## Nb2MoO6 (P3)
r2SCAN results
heat of formation: -2.50 eV atom⁻¹

## K$_3$Na$_6$SbAs$_2$O$_{12}$ (I222, orthorhombic)
SevenNet-0 (machine-learned potential) results
heat of formation: -1.72 eV atom⁻¹

## Mn-Fe-Pt-Ni compound MnFePtNi$_5$ (Amm2, orthorhombic)
PBEsol results
heat of formation: -0.13 eV atom⁻¹

## Al$_3$B$_2$P$_3$As$_2$ (R3m, rhombohedral)
r2SCAN results
heat of formation: -0.31 eV atom⁻¹

## Sc-Ni compound Sc$_3$Ni (Cmcm, orthorhombic)
BLYP results
remark: doubtful: it includes the strain energy of another functional's geometry
heat of formation: -0.32 eV atom⁻¹

## CsBrF$_6$ (R-3m, rhombohedral)
LDA results
heat of formation: -1.77 eV atom⁻¹

## PtNi2Te3Se3 (R3)
rev-vdW-DF2 results
heat of formation: -0.30 eV atom⁻¹

## Hf2ZrSe4Te2 (P-3m1)
rev-vdW-DF2 results
heat of formation: -1.17 eV atom⁻¹

## Ag$_2$C$_3$S$_3$ (P-1, triclinic)
PET-OMAD-S (machine-learned potential) results
heat of formation: 0.13 eV atom⁻¹

## ordered Ba$_{0.25}$Ca$_{0.75}$O (Pm-3m, cubic)
PBEsol results
heat of formation: -2.76 eV atom⁻¹

## Ce$_2$PtRh$_5$B$_2$ (cerium platinum rhodium boride) (I4/mmm, tetragonal)
r2SCAN results
remark: doubtful: it includes the strain energy of another functional's geometry
heat of formation: -0.77 eV atom⁻¹

## CuTiNS (R-3m, rhombohedral)
PET-OMat-S (machine-learned potential) results
heat of formation: -0.85 eV atom⁻¹

## Ba$_2$TlVO$_6$ (barium thallium vanadium oxide) (R-3, rhombohedral)
PBEsol results
heat of formation: -2.26 eV atom⁻¹

## Fe2CuAlC (P4/mmm)
LDA results
heat of formation: -0.10 eV atom⁻¹

## γ′-Ni$_3$Al (Pm-3m, cubic)
r2SCAN results
remark: doubtful: it includes the strain energy of another functional's geometry
heat of formation: -0.43 eV atom⁻¹
experiment: formation enthalpy = -37.5 kcal/mol (L1_2)

## CaIn2Sb (P4/mmm)
PET-MAD-S 1.6 (machine-learned potential) results
heat of formation: -0.50 eV atom⁻¹

## KCuBi$_2$O$_2$S$_2$ (P-4m2, tetragonal)
LDA results
heat of formation: -0.78 eV atom⁻¹

## Ta$_2$Pt$_2$SiGe (Pm, monoclinic)
RPA@r2SCAN results
heat of formation: -0.44 eV atom⁻¹

## Ir-Pb compound Ir$_3$Pb$_4$ (R-3m, rhombohedral)
MACE-MPA-0 (machine-learned potential) results
heat of formation: 0.22 eV atom⁻¹

## Mg-Cu compound MgCu$_8$ (I4/mmm, tetragonal)
HSE06 results
heat of formation: -0.02 eV atom⁻¹

## Na2PdI6 (R-3)
r2SCAN+D3(BJ) results
heat of formation: -0.97 eV atom⁻¹

## Cd$_6$SeTe$_5$ (P3m1, trigonal)
HSE06 results
heat of formation: -0.60 eV atom⁻¹

## C$_5$H$_9$Cl$_4$Hg$_2$NO$_2$ (P1, triclinic)
SevenNet-0+D3(BJ) (machine-learned potential) results
heat of formation: -0.54 eV atom⁻¹

## CoRuCrO$_4$ (cobalt ruthenium chromium oxide) (Imma, orthorhombic)
PBE+U results
heat of formation: -1.66 eV atom⁻¹